First-principles data

B3LYP-D4/C-PCM predicts that the second transition state in the aqueous cleavage of the Ge-O bond of Ge(GeH3)(OH)2-OGeH3 (a cluster model of germanium's native oxide) by HCl (3 further explicit waters, etchant at 1 mol/L, its parts already together, associative path; at this point: Ge-O breaks) has a length of the Ge–O bond to the leaving group of 2.813 Å and a modulus of the imaginary frequency ωi of 42 cm-1.
B3LYP-D4/C-PCM predicts that the second transition state in the aqueous cleavage of the Ge-O bond of Ge(OH)3-OSiH3 (a cluster model of SiGe's oxide) by H3PO4 (no further explicit waters, etchant at 1 mol/L, associative path; at this point: Ge-O breaks) has a length of the Ge–O bond to the leaving group of 2.656 Å and a modulus of the imaginary frequency ωi of 47 cm-1.
B3LYP-D4/C-PCM gives the second transition state in the aqueous cleavage of the Ge-O bond of Ge(OH)3-OGe(OH)3 (a cluster model of GeO2) by acid hydrolysis with H3O⁺ (6 further explicit waters, etchant at 1 mol/L, associative path; at this point: H transfer) a length of the Ge–O bond to the leaving group of 1.905 Å and a modulus of the imaginary frequency ωi of 574 cm-1.